Calculated properties

| Crystal | Space group | System | Method | Result |
|---|---|---|---|---|
| Ni2UAs2 | Cmme, no. 67 | Al at the Ni position (Al_{Ni}) (5-fold site), on 1 of 12 sublattice sites | DFT (PBEsol) | length of lattice vector a 5.897 Å; lattice constant b 5.884 Å; length of lattice vector c 9.040 Å; mean distance between the dopant and its 5 nearest neighbours 2.466 Å; volume change per atom 1.703 % |
| Nb2BAs | P6_3/mmc, no. 194 | Sn at the As position (Sn_{As}), on 1 of 8 sublattice sites | r2SCAN meta-GGA | length of lattice vector a 3.387 Å; length of lattice vector c 12.16 Å; mean distance between the dopant and its 6 nearest neighbours 2.766 Å; volume change per atom 1.286 % |